Calculated properties

precursor complex in the gas-phase ligand metathesis of NiHCl with SiH4 giving NiH2 and SiH3Cl, spin multiplicity 3 by ωB97X-D3(BJ) => integrated spin density on the atoms of reactant 1 1.86